## R3m GeTe(112̄0) on a R3̄c LaAlO₃(112̄0) substrate
r²SCAN+rVV10 results
separation work: 0.620 J/m²
shortest distance across the interface: 1.97 Å
interface dipole (ID): 0.687 eV

## Cr(110) on Al2O3(11−20) (corundum structure)
r²SCAN+rVV10 with HSE06 band edges results
n-type SBH: 3.36 eV

## Fm3̄m Li₂S(110) deposited on R3m BaTiO₃(112̄0)
r²SCAN+rVV10 with HSE06 band edges results
barrier height for holes going from Li₂S to BaTiO₃: 2.08 eV
barrier height for electrons going from BaTiO₃ to Li₂S: 2.73 eV

## Im3̄m Na(110) on a F4̄3m GaSb(110) substrate
r²SCAN+rVV10 results
remark: this method failed a lab check: work of separation
separation work: 0.978 J/m²

## Fm3̄m SrO(100) deposited on P4mm BaTiO₃(100)
r²SCAN+rVV10 with HSE06 band edges results
barrier height for holes going from SrO to BaTiO₃: 0.178 eV
barrier height for electrons going from BaTiO₃ to SrO: 1.67 eV

## Fm3̄m Pt(111) on top of Pm3̄m CsBr(110)
r²SCAN+rVV10 with HSE06 band edges results
remark: this method failed a lab check: a barrier's change between two metals on one substrate
n-type SBH: 3.09 eV
p-type SBH: 2.48 eV

## R3̄c AlF₃(112̄0) deposited on P3̄m1 Ba₃MgNb₂O₉(112̄0)
r²SCAN+rVV10 with HSE06 band edges results
barrier height for holes going from AlF₃ to Ba₃MgNb₂O₉: -3.89 eV
barrier height for electrons going from Ba₃MgNb₂O₉ to AlF₃: 2.60 eV

## P6₃/mmc Ti₂AlN(101̄0) on a P4₂/mnm GeO₂(100) substrate
r²SCAN+rVV10 results
remark: this method failed a lab check: work of separation
separation work: 2.69 J/m²